Calculated properties

| Compound | Space group | System | Method | Remark | Seebeck coefficient at 600 K and a carrier concentration of 1e+18 cm⁻³ [uV/K] | Seebeck coefficient at 600 K and a carrier concentration of 1e+19 cm⁻³ [uV/K] | Seebeck coefficient at 600 K and a carrier concentration of 1e+20 cm⁻³ [uV/K] | Seebeck coefficient at 600 K and a carrier concentration of 1e+21 cm⁻³ [uV/K] |
|---|---|---|---|---|---|---|---|---|
| RuSi4P4 | P1, #1 | n-type carriers | HSE06 with spin–orbit coupling | - | -616 | -419 | -236 | -105 |
| LiRh2Si2 | P4/mbm, #127 | p-type transport | r2SCAN with spin–orbit coupling | The undoped crystal's own electrons and holes change the coefficient by 10 μV/K or more up to 10²¹ per cm³ at 300 K, up to 10²¹ at 600 K and up to 10²¹ at 900 K, and the second set's often at heavier doping and lower temperature too. Those values hang on the overlap, and on giving electrons and holes the same relaxation time. HSE06 gives these bands no gap | 5 | 5 | 6 | 7 |